Computed values

rev-vdW-DF2 predicts that loss of one F atom from adsorbed SiClF2 to the surface, forming SiClF* and F*, on Si-terminated MoSi2(112) in the tetragonal phase (remark: the saddle has no imaginary mode on a rigid slab) has a dTS(F-Si), breaking bond of 1.99 Å, a net charge on the adsorbate at the saddle point (Bader partitioning) of -0.67 e and a zero-point energy contribution to the forward activation barrier of -0.03 eV.

PBE0-D3(BJ) on r2SCAN+rVV10 geometries predicts that the reaction Si-Si + H2O → Si-OH + H-Si of one molecule with one Si-Si bond in non-crystalline SiC hydrogenated to 42 at.% H (cell formula Si40C44H60) (at one 2.4 Å bond selected for low transition-state energy, attacked Si coordinated by 3 C and 1 Si, leaving Si by 3 C and 1 Si, its other bonds at 96°, 101° and 118° to the breaking bond) (remark: barely checked against measurements; the glass is a bond-switching model; other bonds change too; probably about 0.2 eV too low, to judge by coupled cluster on molecules) has an ETS (vs. free gas + empty glass) of 1.42 eV and a reaction barrier measured from the molecule's most stable state beside the bond of 1.79 eV.

r2SCAN meta-GGA predicts that N_i-P_C in 4H-carborundum (4H polytype, charge 0, C1 symmetry, atom: the defect's N, with 1 C and 3 Si as neighbours) has a largest wavenumber from the one-atom partial Hessian (rest of the lattice frozen) of 1105 1/cm, an Einstein wavenumber along the intermediate principal axis (all other atoms fixed) of 669 1/cm and an Einstein wavenumber along the softest principal axis (all other atoms fixed) of 304 1/cm.

ωB97M-V//ωB97X-D3(BJ) predicts that the gas-phase dissociative electron attachment e⁻ + GaMe2(SMe) → GaMe(SMe)⁻ + CH3 (remark: not checked against measurements) has a thermochemical threshold at 0 K of 1.55 eV.

rev-vdW-DF2 predicts that the reaction Ru(cymene)* + O* → Ru* + cyclo[C(CH(CH3)2)CHCHC(CH3)(O)CHCH]* on Ru(10-15) (cymene: p-cymene) (remark: this method missed its lab check; only an estimate, as no saddle converged) has a transition-state energy relative to the separately adsorbed reactants of 2.99 eV.

HISS gives low-density amorphous InGaZnO4 (mass density 5.24 g/cm³) containing an O_i defect (at a site where it rests at charge 0 as a peroxide ion, with O bonded to Zn at 2.11 Å, In at 2.21 Å, and O bonded to Ga at 1.90 Å, In at 2.25 Å, Fermi level at the conduction band minimum, against ½O2) (remark: a learned potential made the glass; not checked against measurements, and a related check on crystals missed; a single hole may be bound too weakly; one site in one model) a formation energy in charge state -1 of -0.18 eV.

r2SCAN + SOC + Boltzmann transport with a constant mean free path gives LuCd3 [Cmcm] (r2SCAN-optimized geometry with lattice parameters c < a < b) (remark: not checked against measurements) an orbital MR (B ⊥ I, Bλ = 100 T nm, three-axis average) of 2.5 %, an orbital MR (B ⊥ I, Bλ = 1000 T nm, three-axis average) of 51 %, a longitudinal orbital magnetoresistance Δρ/ρ at Bℓ = 100 T nm, averaged over three axes of 0.86 % and a longitudinal orbital magnetoresistance Δρ/ρ at Bℓ = 1000 T nm, averaged over three axes of 16 %.

RPBE//r2SCAN+rVV10 gives the reaction MoCl5 → MoCl4* + Cl* (dissociative adsorption) on bare monoclinic HfO2(-111) (slab model with a 1.31 nm² lateral cell) (remark: not checked against measurements) a pre-reaction adsorption energy, negative when bound of -1.28 eV and an E(product) − E(separated reactants) of -1.24 eV.

LAK on r2SCAN geometries gives an O atom (bonded to 1 In, 1 Ga and 2 Zn; 3.69 Å from the defect) at an O vacancy (charge 0; the missing O was bonded to 3 In and 1 Zn; nearest metals In at 1.9 Å, In at 2.2 Å, Zn at 2.3 Å, In at 2.3 Å and Zn at 3.2 Å) in amorphous In-Ga-Zn oxide (In:Ga:Zn = 4:2:3) (remark: such values missed their lab check; a learned potential made the glass; it may ionize in a larger cell) a C_Q(¹⁷O) of -2.11 MHz.

r2SCAN+rVV10 gives a pseudomorphic ruthenium film two atomic layers thick on (111)-oriented platinum (remark: the added element's arrangement is assumed) an εd (surface-layer Ru, EF = 0) of -1.55 eV.

r2SCAN+rVV10//rev-vdW-DF2 predicts that the reaction cyclo[CH2CH2CHCHCH]* → CpH* + H* on Sc/Si-terminated ScSi(010) (axes c < a < b) (remark: not checked against measurements) has a ΔEr (each adsorbed species calculated separately) of 0.15 eV.

rev-vdW-DF2//r2SCAN+rVV10 gives the reaction O(surface) + Br2(g) → 2 Br(surface) + 1/2 O2(g) on anatase-phase TiO2(101) slab, bare at the start, after O → 2 Br replacement at 3.4 O sites per nm² (periodic surface cell, 1.16 nm² in area) (remark: not checked against measurements) a mean ΔE_rxn from zero up to this coverage of 0.78 eV.

r2SCAN meta-GGA gives yttrium-doped wurtzite GaN (16.7% of cation sites) (ε = +2% (biaxial), (0001) film, Ga40Y8N48 SQS supercell, collective wurtzite-to-wurtzite inversion via the layered-hexagonal geometry) (remark: the same calculation in r2SCAN+rVV10 missed its lab check; real films switch at far lower fields) an intrinsic coercive field from max. dE/dP along the path, forward switching of 31.0 MV/cm and an intrinsic coercive field from the maximum slope of the switching path, backward of 31.2 MV/cm.

a collision-limit estimate on ωB97M-V//PBE0-D3(BJ) predicts that the gas-phase reaction [GaBr3]2 → 2 GaBr3 (remark: not checked against measurements) has a log10(k∞,max/s⁻¹) at 200 °C of 9.5, a log10(k∞,max/s⁻¹) at 300 °C of 11.2 and a log10(k∞,max/s⁻¹) at 400 °C of 12.3.

optB88-vdW//rev-vdW-DF2 gives the elementary step SiCl2I* → SiCl2* + I* at the Ni/Si-terminated (111) surface of NiSi (remark: the same calculation in rev-vdW-DF2 missed its lab check) a reaction barrier measured from the adsorbed reactant of 0.08 eV.

rev-vdW-DF2//r2SCAN+rVV10 gives the reaction 1/2 F2(g) → F(surface) on initially bare Al(111), after adsorbing 29.0 F per nm² (0.83 nm² cell) (remark: r2SCAN+rVV10 missed its lab check; a rebuilt layer, which a real surface needn't reach) a mean ΔE_rxn from zero up to this coverage of -4.68 eV and an average reaction energy from 21.8 per nm² to this coverage of -5.03 eV.

ωB97X-D3(BJ) predicts that gaseous SiCl3⁺ (singlet, cation of: silicon trichloride) has a zero-point vibrational energy of 0.164 eV.

r2SCAN+rVV10//rev-vdW-DF2 predicts that bond cleavage in Mo(NH3)I* yielding Mo(NH3)* and I* on the Mo/N-terminated (001) facet of β-phase Mo2N (remark: the same calculation in rev-vdW-DF2 missed its lab check) has a reaction barrier measured from the adsorbed reactant of 0.01 eV.

ωB97M-V//r2SCAN+rVV10 gives bis(ethylcyclopentadienyl)ruthenium adsorbed on a full inhibitor layer of CF3COOH (bound by CF3COOH + OH* → C2O2F3* + H2O; 3.4 per nm²), less one molecule per cell, on amorphous SiO2 with 4.1 OH per nm² (1.45 nm² cell) (remark: not checked against measurements; one patch of a glass that a learned potential made; the slab has a lower form) a molecular adsorption energy (negative if bound) of -0.94 eV.

ωB97M-V/SMD//B3LYP-D4 gives the aqueous cleavage of the Ge-O bond of Ge(OH)2F-OSiH3 (a cluster model of SiGe's oxide) by HF2⁻ (3 further explicit waters, etchant at 1 mol/L, associative path) (remark: this method missed its lab check) an electronic energy change on forming the reactant complex from the isolated reactants of -57.5 kJ mol⁻¹, an electronic energy of the Ge–F bond-forming first transition state with respect to the separated reactants of -53.3 kJ mol⁻¹, an Eel(INT1, adduct) − Eel(separated reactants) of -98.0 kJ mol⁻¹, an electronic energy of the second transition state relative to the separated reactants (Ge-F forms and H transfer) of -60.8 kJ/mol, an electronic energy change on forming the second intermediate (an adduct) from the isolated reactants of -83.9 kJ mol⁻¹ and an electronic energy of TS3 (H transfer) relative to the separated reactants of -83.4 kJ mol⁻¹.

rev-vdW-DF2 predicts that the dissociation of SiClOC(CH3)(CHC(CH3)(O))* into acac* and SiCl* on Si-terminated CoSi2(111) (acac: acetylacetonate) (remark: this method missed its lab check) has a reaction barrier measured from the adsorbed reactant of 1.10 eV.

scalar-relativistic r2SCAN gives an isolated N⁰–Sr⁰ atom pair (classical trajectories on the repulsive branch of the lowest potential curve found, at the stated c.m. energy) (remark: not checked against measurements) a momentum transfer cross-section σmt at a collision energy of 100 eV of 2.57 Å², a momentum transfer cross-section σmt at a collision energy of 300 eV of 1.53 Å², a momentum transfer cross-section σmt at a collision energy of 1000 eV of 0.714 Å² and a momentum transfer cross-section σmt at a collision energy of 3000 eV of 0.312 Å².

ωB97M(2)//PBE0-D3(BJ) gives the gas-phase reaction Mo(NEt2)6 + H2O → Mo(NEt2)5(OH) + HNEt2 (remark: not checked against measurements; a species has a lower, rearranged form) a heat of reaction at 298 K (ΔH, negative if exothermic) of -50.4 kJ mol⁻¹.

optB88-vdW//rev-vdW-DF2 predicts that SiF3 adsorbed on Si-terminated NbSi2(10-12) (remark: the same calculation in rev-vdW-DF2 missed its lab check) has an energy of formation from HF(g), SiH4(g) and H2(g) of -4.58 eV.